Calculated properties

Ba2SiVS6 (P-3m1) was studied in PET-OMat-S (machine-learned potential), where its frequency of the lowest Γ-point optical mode (negative values denote imaginary frequencies) equals -89.14 cm-1.

Within MACE-MPA-0+D3(BJ) (machine-learned potential), Pb2CO2 (I-4m2) is found to have a frequency of the lowest Γ-point optical mode (negative values denote imaginary frequencies) of 28.84 cm-1.

Ti2SiO (Cmmm) was studied in MACE-MPA-0 (machine-learned potential) (remark: doubtful: it relaxed to a cell whose proportions differ from the given one's by over 8%), where its frequency of the lowest Γ-point optical mode (negative values denote imaginary frequencies) equals -131.9 cm-1.

SnSiO4 (Cmmm) (+1.6% biaxial strain in the (001) plane) was studied in rigid-ion Morse (force field), where its frequency of the lowest Γ-point optical mode (negative values denote imaginary frequencies) equals -205.4 cm-1.